DFT results

We ran a fit to the RPA's screening (on r2SCAN's bands) on AlGa2N3 in Cmc2_1 and found that its screening wave vector is 1.41 Å⁻¹.

We ran a fit to the RPA's screening (on r2SCAN's bands) on Ag2CdSiS4 in Pmn21 and found that its screening wave vector is 1.28 Å⁻¹.